At the r2SCAN meta-GGA level, ZnNiY2 [No. 11] (uniaxial strain ∥ [001]: +1.6%) shows a volume per atom of 21.7 Å³/atom.

At the DFT-LDA level, VTi2SSe5 [No. 156] (+3% shear, axes [11-20] and [1-100]) shows a magnetization M of 0.11 μ_B/atom.